Computed values

Within optB88-vdW//rev-vdW-DF2, CH3CH(CH3)NCCH3 adsorbed on Al-terminated θ-CuAl2(001) (remark: the same calculation in rev-vdW-DF2 missed its lab check) is found to have a formation energy E_f with respect to gaseous CH₄, NH₃ and H₂ of 3.06 eV.
Within rev-vdW-DF2, Mo(110) with adsorbed C₂H₅ (remark: this method missed its lab check) is found to have a reaction energy of formation from gaseous CH₄ and gaseous H₂ of 0.40 eV.
Ti(CH₃C(CH₂)CH₃)F₃ adsorbed on the Al-terminated Al₃Ti(110) surface was studied in r2SCAN+rVV10//rev-vdW-DF2 (remark: the same calculation in rev-vdW-DF2 missed its lab check), where its ΔE_f [Ti(s), CH₄(g), HF(g), H₂(g) reference] equals -3.50 eV.
Within r²SCAN, interstitial-type H defect near the boundary of non-crystalline SiO₂ on non-crystalline InGaZnO₄ (depth of 1.9 Å in amorphous InGaZnO₄ from interface 2, 1 O neighbor(s) in charge state +1, 1 Zn neighbor(s) in charge state -1, E_F = E_VBM of a-InGaZnO₄, referenced to molecular H₂) (remark: one site in one model; not checked against measurements) is found to have a ΔE_f, charge state +1 of -2.13 eV and a ΔE_f, charge state -1 of 2.66 eV.
Within HSE06 (relaxed in HSE06), one N atom replacing one O atom in a-InGaZnO₄ (on O site, pre-defect bond distances to Ga/Zn/Zn = 1.83/1.93/1.96 Å, E_C − E_F = 0, w.r.t. ½N₂ and ½O₂) (remark: a learned potential made the glass; not checked against measurements, and a related check on crystals missed; one site in one model; includes a lasting rearrangement of the glass) is found to have a ΔE_f (charge +1) of 5.81 eV.
O adatom on Rh(111) precovered with 6.0 Cl atoms per nm² (periodic surface cell of 1.01 square nanometres) was studied in RPBE//rev-vdW-DF2 (remark: the same calculation in rev-vdW-DF2 missed its lab check on clean surfaces), where its reaction energy of formation from gaseous H₂O and gaseous H₂ equals 1.17 eV and its ΔΔE_ads vs. clean surface (positive = weaker binding) equals 0.56 eV.
cyclo[CCCHCHCHCH] adsorbed on Ir(111) was studied in optB88-vdW//rev-vdW-DF2 (remark: the same calculation in rev-vdW-DF2 missed its lab check), where its reaction energy of formation from gaseous CH₄ and gaseous H₂ equals 5.89 eV.
Mo((CH3)3CNH2)((CH3)3CN)N adsorbed on Mo/N-terminated β-Mo2N(001) was studied in RPBE//rev-vdW-DF2 (remark: the same calculation in rev-vdW-DF2 missed its lab check), where its ΔE_f [Mo(s), CH₄(g), NH₃(g), H₂(g) reference] equals 7.13 eV.
Within HISS, F interstitial in an amorphous In-Zn mixed oxide (In:Zn = 5:1 by moles of metal) (site of a twofold-coordinated fluoride anion at charge -1, F–Zn and F–In distances of 2.01 and 2.14 Å respectively, Fermi energy at the conduction band edge, with respect to ½F₂) (remark: a learned potential made the glass; not checked against measurements; one site in one model) is found to have a ΔE_f (charge -1) of -3.10 eV.
Within optB88-vdW//rev-vdW-DF2, c-C(CC)CCHCHCH on CoAl(110) with mixed Al/Co termination (remark: the same calculation in rev-vdW-DF2 missed its lab check) is found to have a reaction energy of formation from gaseous CH₄ and gaseous H₂ of 8.70 eV.
Within optB88-vdW//rev-vdW-DF2, atomic B adsorbed on Ni-terminated δ-Ni2Si(100) (axes b < a < c) (remark: the same calculation in rev-vdW-DF2 missed its lab check) is found to have a reaction energy of formation from gaseous BH₃ and gaseous H₂ of -0.31 eV.
star-C4 adsorbed on Ru(0001) (star-C4: three bare carbon atoms around a fourth) was studied in rev-vdW-DF2 (remark: this method missed its lab check), where its reaction energy of formation from gaseous CH₄ and gaseous H₂ equals 6.05 eV.
V_N near the interface of SiO₂ and Si₃N₄, with SiO₂ on top (5.8 Å into a-Si₃N₄ from interface 1, 3 Si neighbors, E_F = E_VBM(a-Si₃N₄), N₂ molecule reference) was studied in HISS (remark: one site in one model; includes a wider rearrangement of the stack; probably a metastable form; not checked against measurements), where its ΔE_f, charge state -2 equals 11.31 eV.
Within HISS, (O₂)_i in amorphous In–Ga–Zn–O (In:Ga:Zn = 1:1:4) (void-edge site that at charge 0 holds end-on triplet O₂, distal O not bonded to a metal, proximal O 2.30 Å from Zn, E_F at the conduction band bottom, measured against gas-phase O₂) (remark: a learned potential made the glass; not checked against measurements, and a related check on crystals missed; without dispersion; one site in one model; includes a lasting rearrangement of the glass) is found to have a ΔE_f (charge 0) of 1.03 eV and a ΔE_f (charge -2) of -0.90 eV.
the OH adsorbate on (021)-oriented C49 TiSi₂ terminated by its Si plane (lattice constants a < c < b) was studied in r2SCAN+rVV10//rev-vdW-DF2 (remark: the same calculation in rev-vdW-DF2 missed its lab check), where its reaction energy of formation from gaseous H₂O and gaseous H₂ equals -1.47 eV.
the CH₂CCC/NiSi(111) adsorption system (Ni/Si-terminated, precovered with 13.0 Si atoms nm⁻²) (periodic surface cell of 1.16 square nanometres) was studied in rev-vdW-DF2 (remark: this method missed its lab check on clean surfaces; the surface itself rearranges), where its reaction energy of formation from gaseous CH₄ and gaseous H₂ equals 6.08 eV and its ΔΔE_ads vs. clean surface (positive = weaker binding) equals 1.13 eV.
an interstitial O2 molecule in amorphous In-Ga-Zn oxide (In:Ga:Zn = 2:1:3) (at a site beside a void where it rests at charge 0 as a triplet O2 molecule, with O bonded to Zn at 2.29 Å, and O bonded to In at 2.55 Å, Fermi level at the conduction band minimum, against O2 gas) was studied in HSE06 (remark: a learned potential made the glass; not checked against measurements, and a related check on crystals missed; without dispersion; one site in one model; includes a lasting rearrangement of the glass), where its ΔE_f (charge -2) equals 0.37 eV.
CH₂CHC adsorbed on an aluminum-terminated γ-TiAl(110) slab was studied in r2SCAN+rVV10//rev-vdW-DF2 (remark: the same calculation in rev-vdW-DF2 missed its lab check; the slab's lower magnetic state isn't used), where its reaction energy of formation from gaseous CH₄ and gaseous H₂ equals 3.47 eV.
interstitial H in the Si₄O₅N₂/Si(001) interface region (0.9 Å into the Si from interface 2, bonded to 1 N at charge +1, bonded to 1 Si at charge -1, Fermi level at the VBM of Si, against H2 molecules) was studied in r²SCAN (remark: one site in one model; its depth differs with its charge; not checked against measurements), where its ΔE_f, charge state -1 equals 1.84 eV.
CHC adsorbed on Si-terminated CoSi2(111) was studied in optB88-vdW//rev-vdW-DF2 (remark: the same calculation in rev-vdW-DF2 missed its lab check), where its reaction energy of formation from gaseous CH₄ and gaseous H₂ equals 3.26 eV.
a self-trapped-hole peroxide center with net charge +2 in amorphous In-Zn mixed oxide ([In]:[Zn] = 1:1) (within a few Å of a VBM O site (initial bond lengths: O–Zn 1.91 and 1.95 Å, O–In 2.09 Å), E_F = E_CBM, vs. pristine film) was studied in DD-PBE0 (remark: a learned potential made the glass; not checked against measurements, and a related check on crystals missed; one site in one model), where its ΔE_f (charge +2) equals 3.53 eV.
Within RPBE//rev-vdW-DF2, SiH₂OC(CF₃)(CHC(CF₃)(O))* on Cu(111) (remark: the same calculation in rev-vdW-DF2 missed its lab check; some starts fell apart, so it may be short-lived) is found to have a formation energy against H₂O(g), CH₄(g), SiH₄(g), HF(g) and H₂(g) of 11.66 eV.
amorphous indium zinc oxide (1:3 In:Zn) with one O replaced by Cl (relative to half a molecule each of Cl₂ and O₂, electron chemical potential at the CBM, O site with original nearest neighbours Zn at 1.92, 2.15 Å and In at 2.17, 2.43 Å) was studied in HSE06 (remark: a learned potential made the glass; not checked against measurements; one site in one model), where its ΔE_f (charge +1) equals 1.55 eV.
SiF₂I on the silicon-terminated PtSi(011) surface, Miller index referred to axes b < a < c was studied in RPBE//rev-vdW-DF2 (remark: the same calculation in rev-vdW-DF2 missed its lab check), where its ΔE_f [HF(g)/SiH₄(g)/HI(g)/H₂(g) reference] equals -3.36 eV.
Within HISS, O interstitial in an amorphous Ga-Zn mixed oxide (Ga:Zn = 5:1 by moles of metal) (at a site where it rests at charge 0 as a peroxide ion, with O bonded to Ga at 1.89 Å, and O bonded to Ga at 1.93 Å, Ga at 1.96 Å, Fermi level at the conduction band minimum, against ½O2) (remark: a learned potential made the glass; not checked against measurements, and a related check on crystals missed; one site in one model) is found to have a ΔE_f (charge 0) of 0.90 eV and a ΔE_f (charge -2) of -2.58 eV.
one extra H2O molecule (intact or dissociated into two OH groups) in amorphous In-Ga-Zn-O (In:Ga:Zn = 1:1:2) (at a site beside a void where it rests at charge 0 as two hydroxyls, with O bonded to Zn at 1.94 Å, Zn at 2.00 Å, In at 2.35 Å, and O bonded to Zn at 2.05 Å, In at 2.21 Å, Fermi level at the conduction band minimum, against water vapour) was studied in HISS (remark: a learned potential made the glass; not checked against measurements, and a related check on crystals missed; without dispersion; one site in one model; includes a lasting rearrangement of the glass), where its ΔE_f (charge 0) equals -1.62 eV.
Ni(111) with adsorbed CH₂C(C)NCHC was studied in rev-vdW-DF2 (remark: this method missed its lab check), where its formation energy E_f with respect to gaseous CH₄, NH₃ and H₂ equals 6.89 eV.
Within HISS, amorphous gallium zinc oxide (1:2 Ga:Zn) with one O replaced by N (on O site, pre-defect bond distances to Ga/Zn/Zn = 1.82/1.92/1.99 Å, E_C − E_F = 0, w.r.t. ½N₂ and ½O₂) (remark: a learned potential made the glass; not checked against measurements, and a related check on crystals missed; a single hole may be bound too weakly; one site in one model) is found to have a ΔE_f (charge 0) of 4.55 eV.